Simulation summary

formula; system; theory; remark; result
[Cu(H2O)6]³⁺(aq); octahedral, triplet; B3LYP-D4/C-PCM with no outer waters; -; largest harmonic wavenumber 3742 cm⁻¹
β-Si3N4(0001) terminated with 6.0 Cl/nm² and 6.0 NH/nm²; reaction Mo(CO)6 → Mo(CO)5* + CO, 1.50 nm² cell; r²SCAN+rVV10; not checked against measurements; "reaction energy with the products still adsorbed, referenced to the separated reactants 0.86 eV; reaction energy from the separated reactants to the separated products 0.99 eV; by-product desorption energy 0.13 eV"
the reaction CH3CH(CH3)N* → CH3C(CH3)N* + H* on Cu(111); -; harmonic transition-state theory on RPBE//rev-vdW-DF2; -; "decadic logarithm of the forward rate coefficient in s⁻¹ at 200 °C 2.6; decadic logarithm of the forward rate coefficient in s⁻¹ at 300 °C 4.5; decadic logarithm of the forward rate coefficient in s⁻¹ at 400 °C 5.8; common logarithm of the rate constant of the back reaction in s⁻¹ per site, at 300 °C and unit coverages 1.6"
InGaZnO4 with an amorphous structure; "In atom (neighbours O at 2.03, 2.13, 2.18 and 2.20 Å; nearest metal Zn at 3.03 Å; 1.82 Å from the defect) with the most spin in its sphere at an O vacancy (charge +1; the missing O was bonded to 2 In, 1 Ga and 1 Zn; nearest metals In at 1.8 Å, In at 2.1 Å, Ga at 2.1 Å, Zn at 2.7 Å and In at 3.1 Å)"; r²SCAN; "not checked against measurements; a learned potential made the glass; this method's Ga and In couplings were 30 to 70% too small in two measured radicals; the isotropic part lacks core polarization"; "Fermi contact term for ¹¹⁵In 2459 MHz; principal value of A(¹¹⁵In) with the smallest magnitude 2387 MHz; ¹¹⁵In hyperfine interaction along the principal axis of second-strongest coupling 2391 MHz; ¹¹⁵In hyperfine interaction along the principal axis of strongest coupling 2598 MHz"